Relaxed structures from a DFT study of Re on Ga's site in GaP (F-43m)

They can include metastable forms and reference structures, such as a clean host or a free molecule. Learned potentials proposed many of the starting structures, and made any amorphous part.

A periodic cell (Ga107P108Re, charge -1, net moment 1 μB), relaxed in HSE06:
216
Lattice="0 0 16.3558 0 16.3559 0 -16.3559 0 0" pbc="T T T"
Ga -5.443 0.001 -0.001
Ga -13.658 2.693 0.019
Ga -8.179 2.724 0.001
Ga -10.911 5.444 0.003
Ga -0.001 5.443 -0.001
Ga -13.631 8.177 0.001
Ga -8.179 8.179 0.001
Ga -2.724 8.179 0.001
Ga -16.353 10.914 0.003
Ga -10.902 10.902 -0.001
Ga -5.443 10.911 0.003
Ga -8.177 13.631 0.001
Ga -2.693 13.658 0.019
Ga -10.914 16.353 0.003
P -15.041 1.267 1.314
P -1.267 15.042 1.314
P -9.542 1.361 1.363
P -4.082 1.362 1.362
P -12.275 4.077 1.361
P -6.814 4.088 1.363
P -1.362 4.082 1.362
P -14.993 6.811 1.362
P -9.543 6.812 1.362
P -4.088 6.814 1.363
P -12.266 9.539 1.364
P -6.811 9.543 1.362
P -1.361 9.542 1.363
P -14.989 12.269 1.366
P -9.539 12.266 1.364
P -4.077 12.276 1.361
P -12.269 14.989 1.366
P -6.811 14.994 1.362
Ga -13.637 0.009 2.718
Ga -8.177 -0.001 2.725
Ga -16.337 2.693 2.698
Ga -10.906 2.723 2.729
Ga -5.445 2.72 2.721
Ga -13.631 5.445 2.725
Ga -8.178 5.45 2.725
Ga -2.719 5.445 2.721
Ga -10.905 8.176 2.725
Ga -5.449 8.178 2.725
Ga 0.001 8.177 2.725
Ga -13.633 10.907 2.722
Ga -8.176 10.905 2.725
Ga -2.723 10.907 2.729
Ga -10.906 13.633 2.722
Ga -5.445 13.631 2.725
Ga -0.009 13.638 2.718
Ga -2.693 16.337 2.698
P -12.26 1.361 4.096
P -6.813 1.362 4.088
P -1.361 1.362 4.084
P -14.994 4.077 4.08
P -9.54 4.088 4.089
P -4.087 4.087 4.087
P -12.267 6.812 4.088
P -6.815 6.815 4.087
P -1.362 6.813 4.088
P -14.992 9.539 4.09
P -9.54 9.541 4.088
P -4.088 9.54 4.089
P -12.267 12.267 4.089
P -6.812 12.267 4.088
P -1.361 12.26 4.095
P -14.989 14.99 4.086
P -9.539 14.992 4.09
P -4.077 14.995 4.08
Ga -13.627 2.723 5.449
Ga -2.719 2.719 5.444
Ga -16.353 5.444 5.445
Ga -5.45 5.45 5.448
Ga -13.633 13.634 5.449
Ga -2.723 13.627 5.449
Ga -16.353 16.353 5.442
Ga -5.443 16.353 5.445
Ga -10.902 0.001 5.454
Ga -8.177 2.723 5.451
Ga -10.904 5.45 5.452
Ga -13.63 8.176 5.451
Ga -8.178 8.178 5.451
Ga -2.723 8.177 5.45
Ga -10.905 10.905 5.45
Ga -5.449 10.904 5.452
Ga -0.001 10.902 5.454
Ga -8.176 13.63 5.451
P -14.993 1.361 6.814
P -9.539 1.362 6.817
P -4.087 1.363 6.813
P -12.267 4.088 6.816
P -6.815 4.089 6.813
P -1.363 4.087 6.813
P -14.994 6.812 6.813
P -9.541 6.815 6.814
P -4.089 6.815 6.813
P -12.267 9.541 6.815
P -6.815 9.541 6.814
P -1.362 9.539 6.817
P -14.992 12.266 6.817
P -9.54 12.267 6.815
P -4.088 12.267 6.816
P -12.266 14.992 6.817
P -6.811 14.994 6.813
P -1.361 14.993 6.814
Ga -13.631 -0.001 8.179
Ga -8.179 -0.001 8.177
Ga -2.724 -0.001 8.177
Ga -10.905 2.723 8.179
Ga -5.452 2.725 8.174
Ga 0.001 2.724 8.177
Ga -13.631 5.45 8.178
Ga -8.178 5.451 8.177
Ga -2.725 5.452 8.174
Ga -10.905 8.178 8.178
Ga -5.451 8.179 8.177
Ga 0.002 8.179 8.177
Ga -13.63 10.905 8.18
Ga -8.178 10.905 8.178
Ga -2.723 10.905 8.179
Ga -10.905 13.631 8.18
Ga -5.449 13.631 8.178
Ga 0.001 13.631 8.179
P -12.268 1.362 9.543
P -6.821 1.365 9.535
P -1.363 1.363 9.541
P -14.993 4.088 9.542
P -9.543 4.089 9.54
P -4.091 4.091 9.536
P -12.268 6.815 9.541
P -6.816 6.816 9.54
P -1.364 6.821 9.535
P -14.994 9.543 9.544
P -9.541 9.541 9.541
P -4.089 9.543 9.54
P -12.267 12.268 9.544
P -6.815 12.268 9.541
P -1.362 12.268 9.543
P -14.993 14.994 9.545
P -9.543 14.994 9.544
P -4.088 14.993 9.542
Ga -5.46 0.002 10.896
Ga -0.001 0.001 10.913
Ga -13.635 2.719 10.911
Ga -8.181 2.725 10.904
Ga -2.728 2.728 10.902
Ga -10.908 5.45 10.906
Ga -5.452 5.452 10.903
Ga -0.002 5.46 10.896
Ga -13.631 8.178 10.906
Ga -8.178 8.179 10.905
Ga -2.725 8.182 10.904
Ga -16.353 10.911 10.912
Ga -10.904 10.904 10.906
Ga -5.45 10.908 10.906
Ga -13.631 13.631 10.911
Ga -8.178 13.631 10.906
Ga -2.719 13.635 10.911
Ga -10.911 16.353 10.912
P -14.994 1.362 12.274
P -9.543 1.363 12.268
P -4.105 1.367 12.251
P -12.269 4.087 12.269
P -6.819 4.091 12.265
P -1.367 4.105 12.251
P -14.993 6.814 12.267
P -9.543 6.815 12.266
P -4.091 6.82 12.265
P -12.267 9.54 12.268
P -6.815 9.543 12.266
P -1.363 9.543 12.268
P -14.994 12.276 12.279
P -9.54 12.267 12.268
P -4.087 12.269 12.269
P -12.275 14.995 12.279
P -6.814 14.993 12.267
P -1.362 14.994 12.274
Ga -8.179 -0.001 13.631
Ga -2.739 0.007 13.617
Ga -10.911 2.719 13.636
Ga -5.454 2.728 13.627
Ga -0.008 2.739 13.617
Ga -13.635 5.445 13.636
Ga -8.181 5.452 13.631
Ga -2.728 5.454 13.628
Ga -10.905 8.177 13.633
Ga -5.452 8.182 13.631
Ga 0.001 8.179 13.632
Ga -13.627 10.907 13.633
Ga -8.177 10.905 13.633
Ga -2.719 10.912 13.636
Ga -10.906 13.627 13.633
Ga -5.445 13.635 13.636
Ga -16.337 13.658 13.663
Ga -13.658 16.337 13.663
P -12.272 1.362 14.994
P -6.814 1.363 14.993
P -1.398 1.398 14.959
P -14.994 4.082 14.994
P -9.543 4.087 14.993
P -4.105 4.105 14.988
P -12.268 6.813 14.994
P -6.821 6.821 14.991
P -1.363 6.814 14.993
P -14.993 9.542 14.994
P -9.539 9.539 14.994
P -4.087 9.543 14.993
P -12.26 12.26 14.994
P -6.813 12.268 14.994
P -1.361 12.272 14.994
P -9.542 14.993 14.994
P -4.082 14.994 14.994
P -15.041 15.041 15.089
Re -0.061 0.061 16.294
Ga -2.739 2.739 16.348
Ga -13.637 13.637 16.347
Ga -5.46 5.46 16.354

A periodic cell (Ga107P108Re, charge +1, net moment 1 μB), relaxed in HSE06:
216
Lattice="0 0 16.3558 0 16.3559 0 -16.3559 0 0" pbc="T T T"
Ga -10.893 0 0
Ga -5.463 0 0
Ga -8.178 2.727 0
Ga -2.737 2.737 0.034
Ga -5.448 5.448 0.003
Ga 0 5.463 0
Ga -13.628 8.178 0
Ga -8.178 8.178 0
Ga -2.727 8.178 0
Ga -10.908 10.908 0.003
Ga 0 10.893 0
Ga -13.619 13.619 0.033
Ga -8.178 13.628 0
Re -16.352 16.352 0.004
P -15.031 1.324 1.336
P -1.325 15.031 1.336
P -9.539 1.363 1.364
P -4.099 1.362 1.364
P -12.277 4.079 1.367
P -6.816 4.089 1.362
P -1.362 4.099 1.364
P -14.993 6.817 1.364
P -9.544 6.812 1.362
P -4.089 6.816 1.362
P -12.266 9.54 1.362
P -6.812 9.544 1.362
P -1.363 9.539 1.364
P -14.994 12.257 1.365
P -9.54 12.267 1.362
P -4.079 12.277 1.367
P -12.257 14.994 1.365
P -6.817 14.993 1.364
Ga -8.178 0 2.729
Ga -2.738 0.023 2.738
Ga -10.902 2.722 2.727
Ga -5.459 2.733 2.731
Ga -0.024 2.738 2.738
Ga -13.633 5.454 2.727
Ga -8.179 5.453 2.726
Ga -2.733 5.459 2.731
Ga -10.903 8.177 2.726
Ga -5.453 8.179 2.726
Ga 0 8.178 2.729
Ga -13.623 10.896 2.732
Ga -8.177 10.903 2.726
Ga -2.722 10.902 2.727
Ga -16.333 13.618 2.739
Ga -10.896 13.623 2.732
Ga -5.454 13.633 2.727
Ga -13.618 16.334 2.739
P -12.272 1.365 4.088
P -6.815 1.363 4.09
P -1.364 1.364 4.098
P -14.991 4.084 4.087
P -9.543 4.088 4.088
P -4.09 4.09 4.089
P -12.268 6.813 4.087
P -6.816 6.816 4.088
P -1.363 6.815 4.09
P -14.993 9.54 4.09
P -9.54 9.54 4.088
P -4.088 9.543 4.087
P -12.265 12.265 4.09
P -6.813 12.268 4.087
P -1.365 12.272 4.088
P -14.991 14.991 4.098
P -9.54 14.993 4.09
P -4.084 14.991 4.087
Ga -5.451 0.004 5.453
Ga 0 0 5.46
Ga -13.631 2.725 5.457
Ga -8.179 2.727 5.453
Ga -2.733 2.733 5.459
Ga -10.903 5.452 5.452
Ga -5.454 5.454 5.454
Ga -0.004 5.451 5.452
Ga -13.629 8.177 5.453
Ga -8.178 8.178 5.453
Ga -2.727 8.179 5.453
Ga -16.352 10.904 5.453
Ga -10.901 10.901 5.454
Ga -5.452 10.903 5.452
Ga -13.624 13.624 5.459
Ga -8.177 13.629 5.453
Ga -2.725 13.631 5.457
Ga -10.904 16.352 5.453
P -14.993 1.363 6.817
P -9.542 1.362 6.813
P -4.09 1.364 6.817
P -12.267 4.089 6.814
P -6.816 4.089 6.815
P -1.363 4.09 6.817
P -14.993 6.813 6.813
P -9.541 6.815 6.814
P -4.089 6.816 6.815
P -12.267 9.54 6.815
P -6.815 9.541 6.814
P -1.362 9.542 6.813
P -14.992 12.266 6.816
P -9.54 12.267 6.815
P -4.089 12.267 6.814
P -12.266 14.992 6.816
P -6.813 14.993 6.813
P -1.363 14.993 6.817
Ga -13.628 0 8.178
Ga -8.177 0 8.178
Ga -2.727 0 8.178
Ga -10.902 2.727 8.177
Ga -5.454 2.727 8.179
Ga 0 2.727 8.178
Ga -13.629 5.454 8.177
Ga -8.178 5.453 8.178
Ga -2.727 5.454 8.179
Ga -10.903 8.178 8.178
Ga -5.453 8.178 8.178
Ga 0 8.177 8.178
Ga -13.629 10.902 8.178
Ga -8.178 10.903 8.178
Ga -2.727 10.902 8.177
Ga -10.902 13.629 8.178
Ga -5.454 13.629 8.178
Ga 0 13.628 8.178
P -12.266 1.364 9.539
P -6.813 1.362 9.543
P -1.363 1.363 9.538
P -14.993 4.09 9.539
P -9.54 4.089 9.541
P -4.089 4.089 9.542
P -12.267 6.816 9.541
P -6.815 6.815 9.541
P -1.362 6.813 9.543
P -14.993 9.543 9.543
P -9.541 9.541 9.541
P -4.089 9.54 9.541
P -12.267 12.267 9.541
P -6.816 12.267 9.541
P -1.363 12.266 9.539
P -14.993 14.993 9.538
P -9.543 14.993 9.542
P -4.09 14.993 9.539
Ga -10.905 0.004 10.903
Ga 0 0 10.895
Ga -13.623 2.733 10.896
Ga -8.177 2.727 10.903
Ga -2.725 2.725 10.899
Ga -16.352 5.45 10.904
Ga -10.901 5.454 10.902
Ga -5.452 5.452 10.904
Ga -13.629 8.179 10.903
Ga -8.178 8.178 10.903
Ga -2.727 8.177 10.903
Ga -10.903 10.903 10.904
Ga -5.454 10.901 10.902
Ga -0.004 10.905 10.903
Ga -13.631 13.631 10.898
Ga -8.179 13.629 10.903
Ga -2.733 13.623 10.896
Ga -5.45 16.352 10.904
P -14.991 1.365 12.257
P -9.54 1.363 12.266
P -4.083 1.365 12.27
P -12.266 4.091 12.266
P -6.813 4.088 12.268
P -1.365 4.083 12.27
P -14.993 6.816 12.266
P -9.54 6.816 12.268
P -4.088 6.813 12.268
P -12.268 9.543 12.268
P -6.816 9.54 12.268
P -1.363 9.54 12.266
P -14.991 12.272 12.268
P -9.543 12.268 12.268
P -4.091 12.266 12.266
P -12.272 14.991 12.268
P -6.816 14.993 12.266
P -1.365 14.991 12.257
Ga -13.618 0.024 13.617
Ga -8.178 0 13.627
Ga -16.332 2.736 13.619
Ga -10.897 2.733 13.624
Ga -5.454 2.722 13.629
Ga -13.623 5.46 13.623
Ga -8.177 5.453 13.63
Ga -2.722 5.454 13.629
Ga -10.902 8.179 13.63
Ga -5.453 8.177 13.63
Ga 0 8.178 13.627
Ga -13.634 10.902 13.629
Ga -8.179 10.903 13.63
Ga -2.733 10.897 13.624
Ga -10.902 13.634 13.629
Ga -5.46 13.624 13.623
Ga -0.024 13.618 13.617
Ga -2.736 16.333 13.619
P -1.318 1.318 15.024
P -12.256 1.361 14.992
P -6.817 1.363 14.992
P -14.994 4.1 14.991
P -9.54 4.09 14.993
P -4.078 4.078 14.988
P -12.266 6.816 14.993
P -6.811 6.811 14.994
P -1.363 6.817 14.992
P -14.993 9.539 14.992
P -9.544 9.544 14.994
P -4.09 9.54 14.993
P -12.278 12.278 14.989
P -6.816 12.266 14.993
P -1.361 12.256 14.992
P -15.033 15.033 15.017
P -9.539 14.993 14.992
P -4.099 14.994 14.991
Ga -13.618 2.738 16.321
Ga -2.738 13.618 16.321
Ga -10.908 5.448 16.352
Ga -5.448 10.908 16.352

A periodic cell (Ga107P108Re), relaxed in HSE06:
216
Lattice="0 0 16.3558 0 16.3559 0 -16.3559 0 0" pbc="T T T"
Ga -10.904 0 0
Ga -5.452 0 0
Re 0.002 -0.001 0.001
Ga -8.178 2.726 0
Ga -2.723 2.723 0.006
Ga -10.906 5.45 -0.001
Ga -5.45 5.45 0.001
Ga 0 5.452 0
Ga -13.63 8.178 0
Ga -8.178 8.178 0
Ga -2.726 8.178 0
Ga -10.906 10.906 0.001
Ga -5.45 10.906 -0.002
Ga 0 10.904 0
Ga -13.632 13.632 0.006
Ga -8.178 13.63 0
P -15.031 1.324 1.325
P -1.324 15.031 1.325
P -9.541 1.363 1.363
P -4.092 1.364 1.364
P -12.271 4.085 1.363
P -6.815 4.089 1.363
P -1.364 4.092 1.364
P -14.993 6.816 1.362
P -9.542 6.814 1.362
P -4.089 6.815 1.363
P -12.267 9.541 1.363
P -6.814 9.542 1.362
P -1.363 9.541 1.363
P -14.992 12.264 1.364
P -9.541 12.267 1.363
P -4.085 12.271 1.363
P -12.264 14.992 1.364
P -6.815 14.993 1.363
Ga -8.178 0 2.726
Ga -2.723 0.007 2.723
Ga -10.904 2.725 2.725
Ga -5.453 2.727 2.726
Ga -0.007 2.723 2.723
Ga -13.631 5.452 2.725
Ga -8.178 5.452 2.725
Ga -2.727 5.453 2.726
Ga -10.904 8.178 2.725
Ga -5.452 8.178 2.725
Ga 0 8.178 2.726
Ga -13.63 10.904 2.726
Ga -8.178 10.904 2.725
Ga -2.725 10.904 2.725
Ga -16.35 13.632 2.724
Ga -10.903 13.63 2.726
Ga -5.452 13.631 2.725
Ga -13.632 16.35 2.724
P -12.271 1.364 4.085
P -6.815 1.363 4.089
P -1.364 1.364 4.092
P -14.993 4.085 4.085
P -9.542 4.089 4.088
P -4.089 4.089 4.089
P -12.268 6.815 4.088
P -6.815 6.815 4.089
P -1.363 6.815 4.089
P -14.993 9.541 4.089
P -9.541 9.541 4.089
P -4.088 9.542 4.088
P -12.267 12.267 4.089
P -6.814 12.268 4.088
P -1.363 12.271 4.085
P -14.992 14.992 4.091
P -9.541 14.993 4.089
P -4.085 14.993 4.085
Ga -10.906 -0.001 5.45
Ga -5.45 0.002 5.45
Ga -0.001 5.45 5.45
Ga 0 0 5.452
Ga -13.631 2.725 5.451
Ga -8.178 2.726 5.452
Ga -2.727 2.727 5.452
Ga -10.904 5.452 5.451
Ga -5.452 5.452 5.452
Ga -13.63 8.178 5.452
Ga -8.178 8.178 5.452
Ga -2.726 8.179 5.452
Ga -10.904 10.904 5.452
Ga -5.452 10.904 5.451
Ga 0.001 10.906 5.45
Ga -13.63 13.63 5.452
Ga -8.178 13.63 5.452
Ga -2.725 13.631 5.451
P -14.993 1.363 6.815
P -9.542 1.362 6.814
P -4.089 1.363 6.815
P -12.268 4.089 6.814
P -6.815 4.089 6.815
P -1.363 4.089 6.815
P -14.993 6.814 6.813
P -9.541 6.815 6.815
P -4.089 6.815 6.815
P -12.267 9.541 6.815
P -6.815 9.541 6.815
P -1.362 9.542 6.814
P -14.993 12.267 6.815
P -9.541 12.267 6.815
P -4.089 12.268 6.814
P -12.267 14.993 6.815
P -6.814 14.993 6.813
P -1.363 14.993 6.815
Ga -13.63 0 8.178
Ga -8.178 0 8.178
Ga -2.726 0 8.178
Ga -10.904 2.726 8.177
Ga -5.452 2.726 8.178
Ga 0 2.726 8.178
Ga -13.63 5.452 8.178
Ga -8.178 5.452 8.178
Ga -2.726 5.452 8.178
Ga -10.904 8.178 8.178
Ga -5.452 8.178 8.178
Ga 0 8.178 8.178
Ga -13.63 10.904 8.178
Ga -8.178 10.904 8.178
Ga -2.726 10.904 8.177
Ga -10.904 13.63 8.178
Ga -5.452 13.63 8.178
Ga 0 13.63 8.178
P -12.267 1.363 9.54
P -6.814 1.362 9.542
P -1.363 1.363 9.54
P -14.993 4.089 9.54
P -9.541 4.089 9.541
P -4.088 4.088 9.542
P -12.267 6.815 9.541
P -6.815 6.815 9.541
P -1.362 6.814 9.542
P -14.993 9.542 9.542
P -9.541 9.541 9.541
P -4.089 9.541 9.541
P -12.268 12.268 9.541
P -6.815 12.267 9.541
P -1.363 12.267 9.54
P -14.993 14.993 9.54
P -9.542 14.993 9.542
P -4.089 14.993 9.54
Ga -10.906 0.002 10.906
Ga -5.45 -0.001 10.906
Ga 0 0 10.904
Ga -13.63 2.727 10.903
Ga -8.177 2.726 10.904
Ga -2.725 2.725 10.904
Ga 0.001 5.45 10.906
Ga -10.904 5.452 10.904
Ga -5.452 5.452 10.904
Ga -13.63 8.178 10.904
Ga -8.178 8.178 10.904
Ga -2.726 8.178 10.904
Ga -10.904 10.904 10.904
Ga -5.452 10.904 10.904
Ga -0.001 10.906 10.906
Ga -13.631 13.631 10.904
Ga -8.178 13.63 10.904
Ga -2.727 13.63 10.903
P -14.992 1.364 12.264
P -9.541 1.363 12.267
P -4.085 1.363 12.271
P -12.267 4.089 12.267
P -6.814 4.089 12.267
P -1.363 4.085 12.271
P -14.993 6.815 12.267
P -9.541 6.815 12.267
P -4.088 6.814 12.267
P -12.268 9.542 12.267
P -6.815 9.541 12.267
P -1.363 9.541 12.267
P -14.993 12.271 12.271
P -9.542 12.268 12.267
P -4.089 12.267 12.267
P -12.271 14.993 12.271
P -6.815 14.993 12.267
P -1.364 14.992 12.264
Ga -13.633 0.007 13.633
Ga -8.178 0 13.63
Ga -16.35 2.723 13.633
Ga -10.903 2.727 13.629
Ga -5.451 2.725 13.631
Ga -13.63 5.453 13.629
Ga -8.177 5.452 13.63
Ga -2.725 5.451 13.631
Ga -10.904 8.179 13.63
Ga -5.452 8.178 13.63
Ga 0 8.178 13.63
Ga -13.631 10.904 13.631
Ga -8.178 10.904 13.63
Ga -2.727 10.904 13.629
Ga -10.904 13.631 13.631
Ga -5.453 13.63 13.629
Ga -0.007 13.633 13.633
Ga -2.723 16.35 13.633
P -1.324 1.324 15.032
P -12.264 1.364 14.992
P -6.815 1.363 14.993
P -14.992 4.092 14.992
P -9.541 4.089 14.992
P -4.085 4.085 14.992
P -12.267 6.815 14.992
P -6.814 6.814 14.993
P -1.363 6.815 14.993
P -14.993 9.541 14.993
P -9.542 9.542 14.994
P -4.089 9.541 14.992
P -12.271 12.271 14.992
P -6.815 12.267 14.992
P -1.364 12.264 14.992
P -15.031 15.031 15.031
P -9.541 14.993 14.993
P -4.092 14.992 14.992
Ga -13.633 2.723 16.349
Ga -2.723 13.633 16.349

A periodic cell (Ga107P108Re), relaxed in HSE06:
216
Lattice="0 0 16.3558 0 16.3559 0 -16.3559 0 0" pbc="T T T"
Ga -10.904 0 0
Ga -5.452 0.001 0
Re 0.001 -0.001 0.001
Ga -8.179 2.727 -0.001
Ga -2.723 2.724 0.006
Ga -5.45 5.45 0
Ga 0 5.452 0
Ga -13.63 8.178 -0.001
Ga -8.178 8.178 -0.001
Ga -2.727 8.179 -0.001
Ga -10.906 10.906 0.001
Ga 0 10.905 0
Ga -13.632 13.633 0.005
Ga -8.178 13.63 -0.001
P -15.031 1.325 1.324
P -1.324 15.032 1.324
P -9.541 1.363 1.362
P -4.092 1.365 1.363
P -12.272 4.086 1.363
P -6.816 4.09 1.362
P -1.364 4.092 1.363
P -14.994 6.816 1.362
P -9.543 6.814 1.362
P -4.09 6.816 1.362
P -12.267 9.541 1.363
P -6.814 9.543 1.362
P -1.363 9.541 1.362
P -14.993 12.265 1.363
P -9.541 12.268 1.363
P -4.086 12.272 1.363
P -12.265 14.993 1.363
P -6.816 14.994 1.362
Ga -8.178 0.001 2.726
Ga -2.723 0.007 2.723
Ga -10.905 2.725 2.724
Ga -5.453 2.727 2.726
Ga -0.007 2.723 2.723
Ga -13.631 5.452 2.724
Ga -8.179 5.452 2.725
Ga -2.727 5.453 2.726
Ga -10.904 8.178 2.725
Ga -5.452 8.179 2.725
Ga -0.001 8.178 2.726
Ga -13.63 10.904 2.726
Ga -8.178 10.905 2.725
Ga -2.725 10.905 2.724
Ga -16.351 13.632 2.723
Ga -10.904 13.63 2.726
Ga -5.452 13.631 2.724
Ga -13.632 16.351 2.723
P -12.271 1.364 4.085
P -6.816 1.364 4.089
P -1.364 1.364 4.091
P -14.993 4.086 4.084
P -9.542 4.089 4.088
P -4.09 4.09 4.088
P -12.268 6.815 4.088
P -6.816 6.816 4.088
P -1.364 6.816 4.089
P -14.993 9.541 4.088
P -9.541 9.541 4.088
P -4.089 9.542 4.088
P -12.267 12.267 4.088
P -6.815 12.268 4.088
P -1.364 12.271 4.085
P -14.993 14.993 4.091
P -9.541 14.993 4.088
P -4.086 14.993 4.084
Ga -10.906 -0.001 5.45
Ga -5.45 0.002 5.449
Ga -0.002 5.45 5.449
Ga 0.001 10.906 5.45
Ga 0 0 5.451
Ga -13.631 2.725 5.451
Ga -8.179 2.726 5.452
Ga -2.727 2.727 5.452
Ga -10.905 5.452 5.451
Ga -5.452 5.452 5.451
Ga -13.631 8.178 5.451
Ga -8.178 8.179 5.451
Ga -2.726 8.179 5.452
Ga -10.905 10.905 5.451
Ga -5.452 10.905 5.451
Ga -13.63 13.63 5.452
Ga -8.178 13.631 5.451
Ga -2.725 13.632 5.451
P -14.994 1.363 6.815
P -9.543 1.363 6.813
P -4.09 1.364 6.815
P -12.268 4.089 6.814
P -6.816 4.089 6.815
P -1.364 4.09 6.815
P -14.994 6.814 6.813
P -9.542 6.815 6.814
P -4.089 6.816 6.815
P -12.268 9.541 6.814
P -6.815 9.542 6.814
P -1.363 9.543 6.813
P -14.993 12.268 6.815
P -9.541 12.268 6.814
P -4.089 12.268 6.814
P -12.267 14.993 6.815
P -6.814 14.994 6.813
P -1.363 14.994 6.815
Ga -13.63 0.001 8.177
Ga -8.178 0.001 8.178
Ga -2.727 0.001 8.177
Ga -10.904 2.726 8.177
Ga -5.453 2.726 8.178
Ga -0.001 2.727 8.177
Ga -13.631 5.452 8.177
Ga -8.178 5.452 8.177
Ga -2.726 5.453 8.178
Ga -10.905 8.178 8.177
Ga -5.452 8.178 8.177
Ga -0.001 8.178 8.178
Ga -13.631 10.905 8.178
Ga -8.178 10.905 8.177
Ga -2.726 10.904 8.177
Ga -10.904 13.631 8.178
Ga -5.452 13.631 8.177
Ga -0.001 13.63 8.177
P -12.267 1.364 9.54
P -6.814 1.363 9.542
P -1.363 1.363 9.54
P -14.993 4.09 9.54
P -9.541 4.089 9.54
P -4.089 4.089 9.541
P -12.268 6.816 9.54
P -6.815 6.815 9.541
P -1.363 6.814 9.542
P -14.994 9.543 9.542
P -9.542 9.542 9.54
P -4.089 9.541 9.54
P -12.268 12.268 9.541
P -6.816 12.268 9.54
P -1.364 12.267 9.54
P -14.994 14.994 9.54
P -9.543 14.994 9.542
P -4.09 14.994 9.54
Ga -10.907 0.002 10.906
Ga -5.45 0 10.906
Ga 0 0.001 10.904
Ga -13.63 2.727 10.903
Ga -8.178 2.726 10.903
Ga -2.725 2.725 10.904
Ga -10.904 5.452 10.904
Ga -5.452 5.452 10.904
Ga 0 5.45 10.906
Ga -13.631 8.179 10.904
Ga -8.178 8.178 10.903
Ga -2.726 8.178 10.903
Ga -10.905 10.905 10.904
Ga -5.452 10.905 10.904
Ga -0.002 10.907 10.906
Ga -13.631 13.631 10.903
Ga -8.179 13.631 10.904
Ga -2.727 13.63 10.903
P -14.993 1.365 12.264
P -9.541 1.364 12.266
P -4.085 1.364 12.271
P -12.268 4.09 12.266
P -6.815 4.089 12.267
P -1.364 4.085 12.271
P -14.993 6.816 12.266
P -9.541 6.816 12.267
P -4.089 6.815 12.267
P -12.268 9.542 12.267
P -6.816 9.541 12.267
P -1.364 9.541 12.266
P -14.993 12.272 12.27
P -9.542 12.268 12.267
P -4.09 12.268 12.266
P -12.272 14.993 12.27
P -6.816 14.994 12.266
P -1.364 14.993 12.264
Ga -13.633 0.007 13.632
Ga -8.179 0.001 13.629
Ga -16.35 2.724 13.632
Ga -10.904 2.727 13.629
Ga -5.452 2.726 13.63
Ga -13.63 5.453 13.629
Ga -8.178 5.453 13.63
Ga -2.725 5.452 13.63
Ga -10.904 8.179 13.63
Ga -5.453 8.178 13.63
Ga -0.001 8.179 13.629
Ga -13.632 10.905 13.63
Ga -8.179 10.904 13.63
Ga -2.727 10.904 13.629
Ga -10.905 13.632 13.63
Ga -5.453 13.63 13.629
Ga -0.007 13.633 13.632
Ga -2.723 16.35 13.632
P -1.324 1.325 15.031
P -12.264 1.364 14.992
P -6.816 1.363 14.993
P -14.993 4.092 14.991
P -9.541 4.09 14.992
P -4.085 4.085 14.992
P -12.267 6.816 14.992
P -6.814 6.814 14.993
P -1.363 6.816 14.993
P -14.994 9.541 14.993
P -9.543 9.543 14.993
P -4.09 9.541 14.992
P -12.271 12.271 14.992
P -6.816 12.267 14.992
P -1.364 12.265 14.992
P -15.031 15.032 15.031
P -9.541 14.994 14.993
P -4.092 14.993 14.991
Ga -13.633 2.724 16.349
Ga -2.723 13.633 16.349
Ga -10.907 5.45 16.354
Ga -5.45 10.907 16.354
